Calculated properties

Crystal; Symmetry; Case; Functional; Result
Rb4Pb3Sn; I-4; -; r²SCAN+rVV10; net magnetic moment μ 0.0 Bohr magnetons per atom
monoclinic Co4BaF12; C2/m, monoclinic; -; r²SCAN+U; formation enthalpy -2.6 eV/atom
monoclinic NiAl2P2S8; C2/m, monoclinic; -; r²SCAN+rVV10; "shear modulus of elasticity 21 GPa; Young's modulus E 52 GPa"
orthorhombic FeBi2O5; Pnnm, orthorhombic; -; r²SCAN+U+rVV10; "maximum on-site magnetic moment 4.00 μB; μ0M 0.00 T; E(lowest non-FM order) − E(FM) -18 meV per magnetic atom"
ScAlP; Immm; -; r²SCAN+rVV10; net magnetic moment μ 0.0 Bohr magnetons per atom
tetragonal HfSrS4; P42/mmc, tetragonal; -; HSE; theoretical minimum direct energy gap 1.07 eV
Ga3TiO6; C2/m; -; r²SCAN+U; mean atomic volume 13 Å^3/atom
MoMnC; P21/c; (111) surface; r²SCAN; E_vac − EF 3.9 eV